DFT results

formula; system; method; remark; summed infrared intensity of their stretches (before the step, field normal to the surface) [km/mol]
hydroxylated α-cristobalite SiO2(101) (single silanols, 4.9 OH/nm²); those unreacted O-H bonds that were held in place (2 per cell) around the step Ta-O-H* + HfCl4 → Ta-O-HfCl3* + HCl (earlier: TaCl5 binds at O-H and loses Cl as HCl, then H2O replaces the grafted group's Cl with OH, releasing HCl (four times)), 1.6 nm² per periodic cell; finite-field PBEsol; "not checked against measurements; each bond is taken as a local mode"; 4